Computed values

Nb6AlAu (Pm-3) was studied in LDA (remark: doubtful: the cell and its end members may not have kept one structure), where its enthalpy of mixing ΔH_mix from the Pm-3n end members Nb3Au and Nb3Al equals -4.203 meV per atom.